* WSn3S4Se4 (space group No. 160): r2SCAN+SOC density of states within about 0.4 eV of the Fermi energy 0.401 states/eV per atom
* Zr2N2Te (space group No. 194): r2SCAN+rVV10 density of states within about 0.4 eV of the Fermi energy 0.090 states/eV per atom